Computed values

perovskite SrHfO3 with 1 Sr vacancy and 1 O vacancy in 8 formula units, lowest arrangement found, stress-free, space group Pm, pseudocubic axes a ≤ b ≤ c | r²SCAN+rVV10 (remark: not checked against measurements; includes local shifts around the defects) | average Hf polar off-centering along a 0.018 Å | polar displacement parallel to b averaged over hafnium sites 0.025 Å | mean polar displacement Δ_Hf along c 0.000 Å | polarization P from ionic displacements and formal charges 5.1 μC cm⁻²
8-formula-unit perovskite SrHfO3 cell containing 2 Nb in place of Hf and 1 vacant Sr site, lowest arrangement found, stress-free, space group P1, pseudocubic axes a ≤ b ≤ c | DFT-PBEsol (remark: not checked against measurements; includes local shifts around the defects) | average Hf polar off-centering along a 0.005 Å | polar displacement parallel to b averaged over hafnium sites 0.006 Å | mean polar displacement Δ_Hf along c 0.022 Å
perovskite-type SrHfO3 incorporating 1 Ga on the Hf sublattice and 1 H in the interstices per 8 formula units, lowest arrangement found, stress-free, space group P1, pseudocubic axes a ≤ b ≤ c | DFT (LDA) (remark: not checked against measurements; includes local shifts around the defects) | average Hf polar off-centering along a 0.001 Å | polar displacement parallel to b averaged over hafnium sites 0.003 Å | mean polar displacement Δ_Hf along c 0.015 Å | polarization P from ionic displacements and formal charges 1.8 μC cm⁻²
perovskite (SrHfO3)_8 containing 1 Hf-site Y and 1 O-site F, lowest arrangement found, stress-free, space group P1, pseudocubic axes a ≤ b ≤ c | DFT (LDA) (remark: not checked against measurements; includes local shifts around the defects) | average Hf polar off-centering along a 0.013 Å | polar displacement parallel to b averaged over hafnium sites 0.001 Å | mean polar displacement Δ_Hf along c 0.006 Å | polarization P from ionic displacements and formal charges 1.3 μC cm⁻²
perovskite SrHfO3 with 1 Sc for Hf and 1 F for O in 8 formula units, lowest arrangement found, stress-free, space group P1, pseudocubic axes a ≤ b ≤ c | DFT (LDA) (remark: not checked against measurements; includes local shifts around the defects) | average Hf polar off-centering along a 0.019 Å | polar displacement parallel to b averaged over hafnium sites 0.001 Å | mean polar displacement Δ_Hf along c 0.005 Å | polarization P from ionic displacements and formal charges 1.6 μC cm⁻²
Ruddlesden-Popper phase Ca3Hf2O7, (001) film at +2% biaxial strain, space group Cmc21, the ideal Ruddlesden-Popper cell's axes a ≤ b | DFT (LDA) (remark: not checked against measurements) | average Hf polar off-centering along a 0.046 Å | polar displacement parallel to b averaged over hafnium sites 0.046 Å | mean polar displacement Δ_Hf along c 0.000 Å | polarization P from ionic displacements and formal charges 15.2 μC cm⁻²
Ruddlesden-Popper phase Sr3Hf2O7, stress-free, space group Cmc21, the ideal Ruddlesden-Popper cell's axes a ≤ b | DFT-PBEsol (remark: not checked against measurements) | average Hf polar off-centering along a 0.015 Å | polar displacement parallel to b averaged over hafnium sites 0.015 Å | mean polar displacement Δ_Hf along c 0.000 Å | polarization P from ionic displacements and formal charges 5.4 μC cm⁻²
perovskite modification of CdHfO3, stress-free, space group R3c, pseudocubic axes a ≤ b ≤ c | DFT (LDA) (remark: not checked against measurements) | average Hf polar off-centering along a 0.088 Å | polar displacement parallel to b averaged over hafnium sites 0.088 Å | mean polar displacement Δ_Hf along c 0.088 Å | polarization P from ionic displacements and formal charges 42.1 μC cm⁻²
perovskite (SrHfO3)_8 containing 1 Hf-site Al and 1 O-site F, lowest arrangement found, stress-free, space group P1, pseudocubic axes a ≤ b ≤ c | DFT (LDA) (remark: not checked against measurements; includes local shifts around the defects) | average Hf polar off-centering along a 0.000 Å | polar displacement parallel to b averaged over hafnium sites 0.006 Å | mean polar displacement Δ_Hf along c 0.029 Å | polarization P from ionic displacements and formal charges 2.4 μC cm⁻²
perovskite SrHfO3 with 2 Y for Hf and 1 O vacancy in 8 formula units, lowest arrangement found, stress-free, space group Pm, pseudocubic axes a ≤ b ≤ c | DFT-PBEsol (remark: not checked against measurements; includes local shifts around the defects) | average Hf polar off-centering along a 0.000 Å | polar displacement parallel to b averaged over hafnium sites 0.024 Å | mean polar displacement Δ_Hf along c 0.031 Å | polarization P from ionic displacements and formal charges 3.5 μC cm⁻²
perovskite SrHfO3 with 1 Ca for Hf and 1 O vacancy in 8 formula units, lowest arrangement found, stress-free, space group P1, pseudocubic axes a ≤ b ≤ c | DFT-PBEsol (remark: not checked against measurements; includes local shifts around the defects) | average Hf polar off-centering along a 0.033 Å | polar displacement parallel to b averaged over hafnium sites 0.007 Å | mean polar displacement Δ_Hf along c 0.007 Å
8-formula-unit perovskite SrHfO3 cell containing 2 Sc in place of Hf and 1 vacant O site, lowest arrangement found, stress-free, space group Pm, pseudocubic axes a ≤ b ≤ c | DFT-PBEsol (remark: not checked against measurements; includes local shifts around the defects) | average Hf polar off-centering along a 0.000 Å | polar displacement parallel to b averaged over hafnium sites 0.021 Å | mean polar displacement Δ_Hf along c 0.017 Å | polarization P from ionic displacements and formal charges 2.3 μC cm⁻²
perovskite SrHfO3 with 1 Hf for Sr and 1 Sr vacancy in 8 formula units, lowest arrangement found, stress-free, space group Pmm2, pseudocubic axes a ≤ b ≤ c | DFT (LDA) (remark: not checked against measurements; includes local shifts around the defects) | average Hf polar off-centering along a 0.000 Å | polar displacement parallel to b averaged over hafnium sites 0.000 Å | mean polar displacement Δ_Hf along c 0.093 Å | polarization P from ionic displacements and formal charges 11.5 μC cm⁻²